When orthorhombic Na3Ba2CaP2Bi [Amm2, orthorhombic] is calculated with HSE06, the computed band gap is 1.34 eV. We ran PBEsol on α-germanium telluride [R3m, rhombohedral] (+3% uniaxial deformation along [11-20]) and found that its computed smallest direct gap is 0.435 eV. We ran HSE06 on orthorhombic Ta2Au [Fmmm, orthorhombic] (remark: without LO-TO splitting) and found that its highest zone-center phonon frequency is 185 cm-1. We ran PET-OMAD-S+D3(BJ) (machine-learned potential) on rhombohedral Zr3SeS5 [R3, rhombohedral] (+0.5% equibiaxial strain in (0001)) (remark: without LO-TO splitting) and found that its highest zone-center phonon frequency is 333 cm-1. We ran SG4 on tetragonal Mg2SiGeAs4 [I-4, tetragonal] and found that its volume is 23.8 Å³/atom. We ran r²SCAN on Hf3TiRh4P4 [P-43m] and found that its mean electron effective mass is 0.56 m_e. We ran r²SCAN on tetragonal YPdZnGe2 [I-4m2, tetragonal] (at the lattice parameters of YPdZnSi2) and found that its resistivity times mean free path, ρλ (along c) is 22.39 10⁻¹⁶ Ω m². We ran HSE06 on CaBiBO4 [C2/m] and found that its computed band gap is 4.78 eV. We ran PBEsol on YHfNbO6 [P-31c] and found that its static dielectric constant is 29.5. We ran PBEsol on tetragonal MgGa2GeN4 [I-42m, tetragonal] (-0.5% uniaxial deformation along [001]) and found that its volume is 11.5 Å³/atom. We ran PBEsol on hexagonal HfCuSn [P6_3mc, hexagonal] (remark: without LO-TO splitting) and found that its highest zone-center phonon frequency is 214 cm-1. We ran PBEsol on La2Pd2O5 [P42/m] (+1.5% shear strain between [001] and [110]) and found that its energy relative to the unstrained cell is 0.496 meV/atom and its shear stress is 0.772 GPa. We ran HSE06 on orthorhombic Pb2HfTiO6 [Imm2, orthorhombic] (pressurized to 12 GPa) (remark: without LO-TO splitting) and found that its highest zone-center phonon frequency is 886 cm-1. We ran PBEsol on RuPdAlGa [Pmmm] and found that its density of states within about 0.2 eV of the Fermi level is 0.295 states/eV per atom, its mean Fermi velocity is 5.599 10⁵ m/s, its shear modulus (Hill average) is 87.02 GPa, its Young's modulus (Hill average) is 228.1 GPa, its Drude plasma energy (mean over directions) is 4.894 eV and its resistivity times mean free path, ρλ (mean over directions) is 15.93 10⁻¹⁶ Ω m². When rhombohedral Pb3Cd2SeTe4 [R-3m, rhombohedral] is calculated with r²SCAN, the volume is 31.0 Å³/atom. We ran r²SCAN on Zn2AsBr [P-4m2] (remark: doubtful) and found that its hole mass (harmonic mean over directions) is 0.422 m_e. When trigonal BaLaAg2Zn2 [P-3m1, trigonal] is calculated with r2SCAN+SOC, the formation energy is -0.30 eV/atom. We ran HSE06+D3 on rhombohedral PbBrI [R-3m, rhombohedral] (pressurized to 2 GPa) and found that its lowest optical phonon at the zone centre (negative if imaginary) is 21.06 cm⁻¹. We ran PBEsol on Ra2Ba3SrSe6 [Cm] (remark: doubtful: it relaxed to a cell whose proportions differ from the given one's by over 8%) and found that its mean electron effective mass is 0.40 m_e. In the lab, unstrained Si (Fd-3m) shows a highest zone-centre phonon of 520 cm⁻¹ (Raman scattering). When BC8 silicon (+1.2% uniaxial deformation along [111]) is calculated with r²SCAN (remark: without LO-TO splitting), the highest zone-center phonon frequency is 452 cm-1. When NbRu2 [P63/mmc] is calculated with PBEsol, the resistivity times mean free path, ρλ (in the basal plane) is 5.651 10⁻¹⁶ Ω m², the resistivity times mean free path, ρλ (along c) is 8.738 10⁻¹⁶ Ω m², the Poisson's ratio (Hill average) is 0.373, the longitudinal speed of sound in a polycrystal is 5.738 km/s, the transverse speed of sound in a polycrystal is 2.585 km/s and the elastic Debye temperature is 354.5 K. When tetragonal AgY2AsTe2 [I-4m2, tetragonal] is calculated with mBEEF, the volume is 36.0 Å³/atom. When orthorhombic Mo2RhIr [Pmmm, orthorhombic] is calculated with LDA, the density of states within about 0.2 eV of the Fermi level is 0.500 states/eV per atom and the mean Fermi velocity is 6.081 10⁵ m/s. We ran r2SCAN+D3(BJ) on rhombohedral Pt5Ag3 [R-3m, rhombohedral] and found that its density of states within about 0.2 eV of the Fermi level is 0.630 states/eV per atom.